Relaxed structures from a DFT study of a recoiling O atom in Si2N2O; sinoite structure, axes c < b < a, bonded to 2 Si, 200-atom cell at 0 K, 79° from pointing at a bonded neighbour, on a line that passes 0.2 Å from the O atom 4.8 Å ahead

They can include metastable forms, forms that only their symmetry keeps from distorting, and reference structures, such as a clean host or a free molecule. Many lattices were held, and may come from another functional. Learned potentials proposed many of the starting structures, and made any amorphous part.

A supercell after a recoil (80 N, 40 O and 80 Si atoms), relaxed in r2SCAN:
200
Lattice="8.8825 -5.4931 9.7056 -13.3237 2.7465 4.8528 0 -10.9861 -9.7056" pbc="T T T"
O 0.006 -9.85 -7.471
Si -1.574 -10.14 -7.217
N -1.931 -10.28 -5.537
N 1.939 -10.294 -5.537
N -2.529 -7.539 -5.527
O -4.448 -9.421 -5.094
O 0.005 -6.689 -5.062
O -0.014 -12.142 -5.045
Si -1.581 -11.794 -4.783
Si 1.555 -11.803 -4.785
Si -6.009 -9.064 -4.802
Si -2.89 -9.058 -4.795
Si -1.558 -6.321 -4.788
N -1.95 -11.652 -3.107
N 1.895 -11.656 -3.104
N -11.338 -8.911 -3.112
N -6.329 -8.91 -3.12
N -2.558 -8.909 -3.114
N 2.475 -8.921 -3.114
N -10.796 -6.168 -3.107
N -6.962 -6.177 -3.107
N -1.902 -6.177 -3.105
O 4.435 -12.521 -2.679
O -4.438 -7 -2.659
O 0.003 -4.291 -2.603
O -8.819 -9.793 -2.498
O -0.058 -9.79 -2.514
Si 2.871 -12.877 -2.366
Si -11.742 -7.405 -2.36
Si -5.99 -7.391 -2.368
Si -2.885 -7.384 -2.368
Si -1.563 -4.656 -2.356
Si -7.233 -10.143 -2.33
Si -1.644 -10.137 -2.331
Si 1.526 -10.142 -2.346
Si -7.297 -4.664 -2.346
N 2.477 -13.039 -0.691
N 6.267 -13.028 -0.708
N -6.711 -10.304 -0.69
N -2.148 -10.299 -0.684
N 1.932 -10.293 -0.682
N -6.285 -7.561 -0.679
N -2.591 -7.551 -0.677
N 2.508 -7.554 -0.68
N -10.794 -4.807 -0.676
N -6.93 -4.83 -0.674
N -1.933 -4.815 -0.685
N 1.923 -4.809 -0.675
N -2.488 -2.065 -0.683
O 4.408 -14.919 -0.183
O -0.056 -12.059 -0.222
O 4.444 -9.428 -0.196
O -8.858 -6.682 -0.173
O -0.017 -6.691 -0.21
O -4.434 -3.905 -0.17
O 0.001 -1.137 -0.156
Si 2.846 -14.554 0.067
Si 5.976 -14.553 0.055
Si -1.64 -11.787 0.058
Si 1.532 -11.797 0.059
Si -5.743 -9.053 0.086
Si 2.88 -9.07 0.067
Si -3.129 -9.048 0.08
Si -7.276 -6.357 0.08
Si -10.433 -6.329 0.074
Si -1.589 -6.34 0.057
Si 1.551 -6.328 0.068
Si -11.754 -3.579 0.066
Si -6.009 -3.583 0.078
Si -2.861 -3.573 0.071
Si -1.576 -0.815 0.075
N 2.482 -14.41 1.74
N 6.364 -14.395 1.735
N -6.937 -11.656 1.742
N -1.953 -11.663 1.74
N 1.891 -11.667 1.739
N -6.281 -8.936 1.746
N -2.581 -8.92 1.741
N 2.514 -8.923 1.744
N -1.91 -6.165 1.736
N 1.925 -6.174 1.744
N -11.395 -3.424 1.743
N -6.388 -3.442 1.749
N -2.487 -3.419 1.743
N 2.549 -3.414 1.75
N -10.814 -0.682 1.741
N -6.963 -0.687 1.744
N -1.957 -0.666 1.744
N 6.891 -11.638 1.766
N -6.933 -6.206 1.76
O 4.412 -12.556 2.242
O -0.018 -9.777 2.202
O 4.438 -7.043 2.242
O -8.885 -4.358 2.235
O -4.453 -1.596 2.23
O -4.445 -12.54 2.262
O -4.422 -7.011 2.304
O 0.033 -4.3 2.26
Si -2.879 -12.901 2.501
Si 2.844 -12.897 2.488
Si 5.982 -12.889 2.506
Si -7.319 -10.129 2.463
Si -1.585 -10.141 2.457
Si 1.548 -10.145 2.488
Si -5.985 -7.425 2.54
Si -2.853 -7.385 2.492
Si 2.873 -7.407 2.492
Si -10.461 -4.668 2.496
Si -7.313 -4.69 2.499
Si -1.54 -4.647 2.488
Si 1.607 -4.649 2.5
Si -11.755 -1.911 2.499
Si -6.024 -1.927 2.496
Si -2.879 -1.909 2.494
Si -7.326 0.828 2.495
N -2.498 -13.047 4.169
N 2.502 -13.043 4.166
N -1.881 -10.301 4.155
N 1.909 -10.295 4.168
N 6.974 -10.29 4.182
N -6.366 -7.612 4.206
N 2.524 -7.56 4.171
N 6.357 -7.555 4.175
N -2.407 -7.525 4.15
N -6.941 -4.837 4.172
N -1.915 -4.78 4.164
N 2.014 -4.803 4.167
N -6.381 -2.071 4.172
N -2.524 -2.042 4.173
N 2.497 -2.048 4.175
N -10.825 0.681 4.168
N -6.959 0.685 4.17
O -4.318 -9.211 4.449
O 4.505 -3.782 4.637
O 0.003 -12.183 4.66
O 4.441 -9.441 4.651
O 0.044 -6.605 4.67
O -4.439 -3.921 4.664
O -8.882 -1.173 4.656
Si -1.558 -11.821 4.921
Si 1.564 -11.814 4.921
Si 2.876 -9.076 4.919
Si 6.006 -9.073 4.923
Si -2.691 -9.017 4.91
Si -7.304 -6.359 4.927
Si -1.52 -6.27 4.925
Si 1.621 -6.304 4.924
Si -6.013 -3.589 4.919
Si -2.872 -3.56 4.918
Si 2.919 -3.543 4.924
Si -10.449 -0.828 4.922
Si -7.314 -0.829 4.925
Si -11.745 1.923 4.93
Si -6.018 -9.183 4.975
O -4.727 -10.425 5.263
N -2.465 -8.906 6.587
N 2.527 -8.926 6.6
N 6.368 -8.923 6.598
N -6.956 -6.168 6.604
N -1.923 -6.161 6.594
N 1.961 -6.17 6.6
N 6.962 -6.173 6.598
N -6.376 -3.433 6.594
N -2.497 -3.422 6.592
N 2.537 -3.422 6.598
N -6.939 -0.676 6.598
O 0.019 -9.792 7.11
O -4.44 -7.092 7.066
O 4.453 -7.053 7.112
O 0.015 -4.314 7.078
O -4.442 -1.582 7.071
Si -2.867 -7.396 7.341
Si -7.321 -4.659 7.349
Si 1.586 -4.656 7.343
Si -1.555 -4.649 7.35
Si -6.008 -1.924 7.341
Si -2.877 -1.916 7.342
Si -1.545 -10.157 7.359
Si -6.018 -7.401 7.351
Si 2.886 -7.412 7.356
Si 6.022 -7.406 7.352
Si -10.405 0.847 7.366
N -2.518 -7.554 9.018
N 2.505 -7.564 9.027
N -1.921 -4.806 9.023
N 1.914 -4.809 9.024
N 6.921 -4.806 9.021
N -6.355 -2.074 9.02
N -2.532 -2.071 9.021
O -0.005 -6.683 9.507
O -4.445 -3.955 9.508
Si -1.569 -6.325 9.772
Si 1.562 -6.327 9.772
Si -6.009 -3.586 9.775
Si -2.882 -3.584 9.773
Si -7.232 -0.794 9.767
N -2.523 -3.428 11.449
O -0.011 -4.31 11.951
Si -1.579 -4.66 12.2
Si -6.016 -1.908 12.209
